PdICl (space group P21/c, monoclinic); r2SCAN+rVV10; atomic volume 27.3 Å3/atom
CuCoBr4 (space group P-42c, tetragonal); r2SCAN+rVV10 (remark: the magnetic order is undecided); maximum on-site magnetic moment 2.61 μ_B; μ_0M 0.00 T; E(lowest non-FM order) − E(FM) -3 meV per magnetic atom
Mg3OsH6 (space group P63/mmc); r²SCAN; atomic volume 10.4 Å3/atom
Rb3OI (space group Pm-3m, cubic); r2SCAN+rVV10; atomic volume 33.6 Å3/atom